DFT results

UNiP₂ [I4/mmm] was studied in r²SCAN, where its J_s equals 0.28 T and its degree of spin polarisation at the Fermi energy equals 59 %.

Sr₂La₂MgRu₃O₁₂ [P1] was studied in r²SCAN, where its J_s equals 0.29 T and its degree of spin polarisation at the Fermi energy equals -100 %.

Within r²SCAN, NaCoNp₂O₈ [Cmmm] is found to have a J_s of 0.46 T.

Cs3NpCl6 [C2/m] was studied in r2SCAN+U, where its J_s equals 0.11 T.

Ca₄AgO₅ [I4/m] was studied in r²SCAN, where its J_s equals 0.015 T and its degree of spin polarisation at the Fermi energy equals -60 %.

La₂YGa₄ [Immm] was studied in r²SCAN, where its J_s equals 0.059 T and its degree of spin polarisation at the Fermi energy equals 39 %.

AgNi₄S₈ [F4̄3m] was studied in r²SCAN, where its J_s equals 0.036 T and its degree of spin polarisation at the Fermi energy equals 47 %.

MnSc₃Se₆ [R3̄] was studied in r²SCAN, where its J_s equals 0.19 T.

Within r²SCAN, CuMnS4 [P21/c] is found to have a J_s of 0.47 T and a degree of spin polarisation at the Fermi energy of 70 %.

La₅Pd₂In [I4/mcm] was studied in r²SCAN, where its J_s equals 0.025 T and its degree of spin polarisation at the Fermi energy equals -3 %.

Ni₁₄PtZn [Amm2] was studied in r²SCAN, where its J_s equals 0.65 T and its degree of spin polarisation at the Fermi energy equals -69 %.

LiAlCr₄Te₈ [F4̄3m] was studied in r2SCAN+rVV10, where its J_s equals 0.38 T.

Within r2SCAN+U, CsBaPuBr6 [P-31c] is found to have a J_s of 0.14 T.

Within r²SCAN, Mn₂CoNi [P4/mmm] is found to have a J_s of 2.20 T and a degree of spin polarisation at the Fermi energy of 80 %.

MgMnAsO₆ [P3̄1c] was studied in r2SCAN+U, where its J_s equals 0.26 T and its degree of spin polarisation at the Fermi energy equals 100 %.

Within r²SCAN, Pd₄Ag [R3̄m] is found to have a J_s of 0.19 T and a degree of spin polarisation at the Fermi energy of -70 %.

KZn(O2)Cl3 [P21/c] was studied in r2SCAN+rVV10, where its J_s equals 0.13 T.

SrRuF6 [P-1] was studied in r²SCAN, where its J_s equals 0.23 T.

Pa₂SbN₂ [I4/mmm] was studied in r²SCAN, where its J_s equals 0.12 T and its degree of spin polarisation at the Fermi energy equals 91 %.

Fe4PdPt [F-43m] was studied in r²SCAN, where its J_s equals 1.79 T and its degree of spin polarisation at the Fermi energy equals -51 %.

Within r²SCAN, La₂YIr [Pnma] is found to have a J_s of 0.043 T and a degree of spin polarisation at the Fermi energy of -6 %.

SrCaAl [Cmcm] was studied in r²SCAN, where its J_s equals 0.041 T and its degree of spin polarisation at the Fermi energy equals 2 %.

Within r2SCAN+rVV10, Tl₃PaV₂Te₆ [C2/m] is found to have a J_s of 0.19 T.

PbAm₂Si₂S₈ [Cc] was studied in r²SCAN, where its J_s equals 0.45 T.